Calculated properties

compound & space group & system & theory & remark & result \\
\hline
TeO₂ & #26 & p-type carriers & HSE06 + SOC & - & absolute Seebeck coefficient S(T = 300 K) at doping level N = 1e+18 cm⁻³ 590 uV/K; absolute Seebeck coefficient S(T = 300 K) at doping level N = 1e+19 cm⁻³ 392 uV/K; absolute Seebeck coefficient S(T = 300 K) at doping level N = 1e+20 cm⁻³ 202 uV/K; absolute Seebeck coefficient S(T = 300 K) at doping level N = 1e+21 cm⁻³ 62 uV/K \\
La₂MgO₄ & #139 & p-type carriers & r²SCAN + SOC & - & absolute Seebeck coefficient S(T = 300 K) at doping level N = 1e+18 cm⁻³ 683 uV/K; absolute Seebeck coefficient S(T = 300 K) at doping level N = 1e+19 cm⁻³ 485 uV/K; absolute Seebeck coefficient S(T = 300 K) at doping level N = 1e+20 cm⁻³ 287 uV/K; absolute Seebeck coefficient S(T = 300 K) at doping level N = 1e+21 cm⁻³ 96 uV/K \\
NaZn(CO₃)(OH) & #7 & CB electrons & HSE06 + SOC & - & absolute Seebeck coefficient S(T = 300 K) at doping level N = 1e+18 cm⁻³ -411 uV/K; absolute Seebeck coefficient S(T = 300 K) at doping level N = 1e+19 cm⁻³ -220 uV/K; absolute Seebeck coefficient S(T = 300 K) at doping level N = 1e+20 cm⁻³ -72 uV/K \\
chalcopyrite MgSiN₂ & - & p-type carriers & r²SCAN + SOC & - & absolute Seebeck coefficient S(T = 300 K) at doping level N = 1e+18 cm⁻³ 698 uV/K; absolute Seebeck coefficient S(T = 300 K) at doping level N = 1e+19 cm⁻³ 500 uV/K; absolute Seebeck coefficient S(T = 300 K) at doping level N = 1e+20 cm⁻³ 307 uV/K; absolute Seebeck coefficient S(T = 300 K) at doping level N = 1e+21 cm⁻³ 146 uV/K \\
Ba₂BiSbO₆ & #148 & CB electrons & HSE06 + SOC & - & absolute Seebeck coefficient S(T = 300 K) at doping level N = 1e+18 cm⁻³ -471 uV/K; absolute Seebeck coefficient S(T = 300 K) at doping level N = 1e+19 cm⁻³ -276 uV/K; absolute Seebeck coefficient S(T = 300 K) at doping level N = 1e+20 cm⁻³ -114 uV/K; absolute Seebeck coefficient S(T = 300 K) at doping level N = 1e+21 cm⁻³ -40 uV/K \\
ordered HgSe₀.₅S₀.₅ & #122 & CB electrons & HSE06 + SOC & - & absolute Seebeck coefficient S(T = 300 K) at doping level N = 1e+18 cm⁻³ -73 uV/K; absolute Seebeck coefficient S(T = 300 K) at doping level N = 1e+19 cm⁻³ -35 uV/K \\
NaEr(PO₄)F & #12 & CB electrons & r²SCAN + SOC & - & absolute Seebeck coefficient S(T = 300 K) at doping level N = 1e+18 cm⁻³ -404 uV/K; absolute Seebeck coefficient S(T = 300 K) at doping level N = 1e+19 cm⁻³ -213 uV/K; absolute Seebeck coefficient S(T = 300 K) at doping level N = 1e+20 cm⁻³ -68 uV/K \\
Bi₇Ta₃O₁₈ & #1 & p-type carriers & r²SCAN + SOC & The holes are so heavy that they may hop rather than move in bands, which the calculation assumes & absolute Seebeck coefficient S(T = 300 K) at doping level N = 1e+18 cm⁻³ 666 uV/K; absolute Seebeck coefficient S(T = 300 K) at doping level N = 1e+19 cm⁻³ 467 uV/K; absolute Seebeck coefficient S(T = 300 K) at doping level N = 1e+20 cm⁻³ 266 uV/K; absolute Seebeck coefficient S(T = 300 K) at doping level N = 1e+21 cm⁻³ 52 uV/K \\